DFT results

Crystal, System, Method, Remark, Lower limit of log10 r_uptake(Ru(0001)) − log10 r_uptake(SiO2) at 150 °C, "Upper bound of log_10(r_Ru(0001)/r_SiO2), r = uptake rate, at 150 °C"
bare Ru(0001) as against amorphous SiO2 with 4.1 × 10¹⁴ OH/cm², "initial uptake of (ethylcyclopentadienyl)(pyrrolyl)ruthenium with no inhibitor, precursor at 10 Pa", transition-state theory on r²SCAN+rVV10 (no better than guessing on published processes), "this method missed its lab check on sticking probabilities; first steps on ideal surfaces, not a film's selectivity; one patch of a glass that a learned potential made; the limits are for a further step that takes 1 s or no time; the slab has a lower form; this approach missed its lab check on selectivity; uptake on Ru(0001) may be too high; uptake on SiO2 is rough", 0.0, 7.1